Re3Os6Pd in Amm2, No. 38
functional: DFT (r2SCAN)
bulk modulus B: 395 GPa